{"compound": "samarium gadolinium vanadium oxide (SmGdV2O8)", "space_group": "I-4m2", "method": "r2SCAN", "V 3d orbital occupancy per atom": 2.9, "normalized first moment of the occupied V 3d projected density of states about the VBM [eV]": -2.93, "O 2p orbital occupancy per atom": 4.8, "normalized first moment of the occupied O 2p projected density of states about the VBM [eV]": -1.86}
{"compound": "manganese cobalt gallium silicide (Mn2Co4GaSi)", "space_group": "R-3m", "method": "r2SCAN", "absorptive part of the interband relative permittivity at 3 eV": 26, "absorptive part of the interband relative permittivity at 5 eV": 7.3}
{"compound": "palladium gallium arsenide (Pd7GaAs2)", "space_group": "I4/mmm", "method": "r2SCAN", "B0 [GPa]": 160}
{"compound": "radium yttrium cobalt oxide (RaY2CoO5)", "space_group": "Immm", "method": "r²SCAN+U", "minimum cobalt–oxygen bond distance d_min [Å]": 1.89, "minimum yttrium–oxygen bond distance d_min [Å]": 2.25, "minimum radium–oxygen bond distance d_min [Å]": 2.92}